{"compound": "hexagonal AuRbCsH3", "space_group": "P63/mmc, no. 194", "method": "r2SCAN", "m* of holes parallel to the (001) plane [m_0]": 1.1, "hole effective mass along the c axis [m_0]": 1.3}
{"compound": "tetragonal zinc sulphate", "space_group": "I-4, no. 82", "method": "r2SCAN", "m* of holes parallel to the (001) plane [m_0]": 4.9, "hole effective mass along the c axis [m_0]": 7.5}
{"compound": "rhombohedral Fe2CeCs2O6", "space_group": "R-3m, no. 166", "method": "r²SCAN+U", "m* of holes parallel to the (001) plane [m_0]": 6.6}
{"compound": "monoclinic C12H12N2S2", "space_group": "P21/c, no. 14", "method": "r²SCAN+rVV10", "hole mass along the a-axis [m_0]": 2.3, "mh* (∥ b) [m_0]": 3.1}
{"compound": "CuMnGaS4", "space_group": "P4122", "method": "r2SCAN", "m* of holes parallel to the (001) plane [m_0]": 0.86, "hole effective mass along the c axis [m_0]": 0.81}
{"compound": "tetragonal ThBa2F8", "space_group": "I4/mmm, no. 139", "method": "r2SCAN", "m* of holes parallel to the (001) plane [m_0]": 17, "hole effective mass along the c axis [m_0]": 9.4}
{"compound": "rhombohedral WSrF6", "space_group": "R-3, no. 148", "method": "r²SCAN+U", "m* of holes parallel to the (001) plane [m_0]": 22, "hole effective mass along the c axis [m_0]": 12}
{"compound": "Fr2VCl5F", "space_group": "I4mm", "method": "r²SCAN+U+rVV10", "m* of holes parallel to the (001) plane [m_0]": 12, "hole effective mass along the c axis [m_0]": 5.8}
{"compound": "Na2BaAs4", "space_group": "C2/c", "method": "r²SCAN+rVV10", "hole mass 3° off the c-axis [m_0]": 0.19, "mh* (∥ b) [m_0]": 0.64, "hole eff. mass (3° from bc-plane normal) [m_0]": 1.2}
{"compound": "NaPuF4", "space_group": "P4/mmm", "method": "r2SCAN", "m* of holes parallel to the (001) plane [m_0]": 34}
{"compound": "trigonal Cu2YLaO4", "space_group": "P-3m1, no. 164", "method": "r2SCAN", "m* of holes parallel to the (001) plane [m_0]": 4.3, "hole effective mass along the c axis [m_0]": 3.9}
{"compound": "triclinic SnMnGe2Br8", "space_group": "P-1, no. 2", "method": "r²SCAN+U+rVV10", "hole mass 4° off the c-axis [m_0]": 0.59, "mh* (13° from b*) [m_0]": 1.0, "effective mass of holes at 13° to the a-axis [m_0]": 2.8}
{"compound": "monoclinic AcCN2Cl", "space_group": "P21/m, no. 11", "method": "r2SCAN", "hole mass along the a-axis [m_0]": 0.62, "mh* (∥ b) [m_0]": 2.3, "mh* (⊥ ab plane) [m_0]": 32}
{"compound": "C6H5Cl2NaO4S", "space_group": "P21/c", "method": "r²SCAN+rVV10", "mh* (∥ b) [m_0]": 6.4, "hole effective mass along the c axis [m_0]": 8.5}
{"compound": "triclinic C14H12Cl2O2", "space_group": "P-1, no. 2", "method": "r²SCAN+rVV10", "hole mass along the a-axis [m_0]": 1.0}
{"compound": "C2H3InO5", "space_group": "I-42d", "method": "r²SCAN+rVV10", "m* of holes parallel to the (001) plane [m_0]": 5.4, "hole effective mass along the c axis [m_0]": 2.2}